First-principles data

Q: What does PBEsol give for a neutral Pt-on-Ga antisite (site 1 of 3) in Sr2Ir3PtGa4 (P-4m2) (30-atom cell, from the pure elements)?
A: The formation energy is 1.2 eV.

Task: estimate the PET-OMat-S (machine-learned potential) result for V_Zr^0 in cubic Fe4ZrHf (F-43m, #216) (pure-element reservoirs, 24-atom supercell).
Answer: formation energy 2.9 eV

Task: estimate the SOGGA11 result for a neutral Zn vacancy (next to 3 S and 1 Se) in Mg2Zn3S4Se (Cm) (30-atom cell, from the pure elements) (remark: doubtful: it includes the strain energy of another functional's geometry).
Answer: formation energy 4.0 eV

Q: What does HSE06 give for Vac_V^0 in tetragonal VNb7 (I4/mmm, #139) (V-rich limit, 32-atom supercell) (remark: doubtful: it includes the strain energy of another functional's geometry)?
A: The formation energy is 2.8 eV.

Q: What does r2SCAN give for V_Ga^0 in trigonal GaNi4Zr2Sb (P-3m1, #164) (pure-element reservoirs, 32-atom supercell)?
A: The formation energy is 3.5 eV.

Q: What does HSE06 give for a neutral Ga vacancy (site 1 of 2) in In3Ga2Al2P7 (R3m) (42-atom cell, from the pure elements) (remark: doubtful: it includes the strain energy of another functional's geometry)?
A: The formation energy is 4.1 eV.

Task: estimate the rev-vdW-DF2 result for V_Al^0 in hexagonal Al2Cu3Y (P6/mmm, #191) (pure-element reservoirs, 54-atom supercell) (remark: doubtful: it includes the strain energy of another functional's geometry).
Answer: formation energy 1.5 eV

Q: What does r2SCAN give for a neutral Ag vacancy in Ca2Pd3Ag (R-3m) (24-atom cell, from the pure elements)?
A: The formation energy is 1.4 eV.

Task: estimate the r2SCAN result for Ga_P^0 (next to 4 Ga) in orthorhombic Ga4InP4Sb (Imm2, #44) (pure-element reservoirs, 30-atom supercell).
Answer: formation energy 2.3 eV

Task: estimate the SevenNet-0 (machine-learned potential) result for C_i^0 in monoclinic Al3Ni3PtCo (Pm, #6) (pure-element reservoirs, 24-atom supercell).
Answer: formation energy 1.6 eV

Task: estimate the HSE06 result for V_Si^0 (8-fold site) in monoclinic Ru4Ge3Si3 (C2, #5) (pure-element reservoirs, 40-atom supercell) (remark: doubtful: it includes the strain energy of another functional's geometry).
Answer: formation energy 4.3 eV

Q: What does PBEsol give for V_Ga^0 (site 5 of 5) in monoclinic AlGa5NP5 (Pm, #6) (pure-element reservoirs, 24-atom supercell) (remark: doubtful)?
A: The formation energy is 4.1 eV.

Task: estimate the HSE06 result for a neutral Pd-on-Cu antisite (site 1 of 4) in Sc3PdCu8 (P3m1) (36-atom cell, from the pure elements) (remark: doubtful: it includes the strain energy of another functional's geometry).
Answer: formation energy -1.1 eV

Q: What does optPBE-vdW give for V_Ti^0 (14-fold site) in tetragonal IrTi3O (I4/mcm, #140) (pure-element reservoirs, 30-atom supercell) (remark: doubtful: it includes the strain energy of another functional's geometry)?
A: The formation energy is 1.7 eV.

Q: What does optPBE-vdW give for V_Te^0 (site 3 of 4) in trigonal Cd3MgSe2Te2 (P3m1, #156) (pure-element reservoirs, 48-atom supercell) (remark: doubtful: it includes the strain energy of another functional's geometry)?
A: The formation energy is 3.1 eV.

Task: estimate the r2SCAN result for a neutral Mg vacancy in Mg2Pt3Pd8 (P-1) (26-atom cell, from the pure elements).
Answer: formation energy 3.3 eV

Task: estimate the r2SCAN result for V_Ag^0 (next to 8 Ag, 2 Al and 2 Cu) in orthorhombic AlCu5Ag6 (Amm2, #38) (pure-element reservoirs, 36-atom supercell).
Answer: formation energy 0.5 eV

Task: estimate the PBEsol result for a neutral Ta vacancy in Ta2PtAl3 (R-3m) (24-atom cell, from the pure elements).
Answer: formation energy 3.6 eV

Q: What does r2SCAN give for V_Al^0 (site 2 of 3) in rhombohedral Al7GaAs4Sb4 (R3, #146) (pure-element reservoirs, 32-atom supercell)?
A: The formation energy is 2.2 eV.

Task: estimate the r2SCAN result for V_Y^0 in tetragonal NbTaY2Si2 (P-4m2, #115) (pure-element reservoirs, 24-atom supercell).
Answer: formation energy 3.3 eV

Q: What does MACE-MPA-0 (machine-learned potential) give for a neutral H interstitial in La4As2SbBi (P2/m) (32-atom cell, from the pure elements)?
A: The formation energy is 0.1 eV.

Task: estimate the optB88-vdW result for S_Se^0 in monoclinic Ag2TeS2Se (Cc, #9) (pure-element reservoirs, 48-atom supercell) (remark: doubtful: it includes the strain energy of another functional's geometry).
Answer: formation energy -0.4 eV

Q: What does HSE06 give for a neutral Cd vacancy (site 2 of 3) in Cd3Hg3Se2Te4 (P1) (24-atom cell, from the pure elements) (remark: doubtful: it includes the strain energy of another functional's geometry)?
A: The formation energy is 2.6 eV.

Task: estimate the r2SCAN result for Zn_Cu^0 (4-fold site) in cubic ZnCu5O8 (F-43m, #216) (pure-element reservoirs, 28-atom supercell).
Answer: formation energy -2.2 eV